Simulation summary

We ran PET-MAD-S 1.6 (machine-learned potential) on Pt₂Rb₂CsFrH₄ in Amm2 and found that its formation enthalpy is -0.35 eV atom⁻¹.
We ran HSE12s on anti-CdI2-type dititanium monoxide ([112̄0], [11̄00] shear strain component = +3%) and found that its N(E) within ~0.2 eV of E_F is 0.258 states/eV per atom, its mean Fermi velocity ⟨v_F⟩ is 5.183 10⁵ m/s, its elastic strain energy is 4.559 meV per atom and its tangential stress is 4.282 GPa.
When BiSbNb2O8 in P-1 is calculated with GGA-PBEsol (remark: doubtful), the harmonic average of the effective mass of holes over crystal directions is 1.860 m₀.
We ran HSE06 on SnSi₇ in Cm (-0.8% biaxial strain parallel to (001)) and found that its computed E_g (direct) is 1.069 eV, its elastic strain energy is 1.600 meV per atom and its avg. in-plane stress (+ = tension) is -1.492 GPa.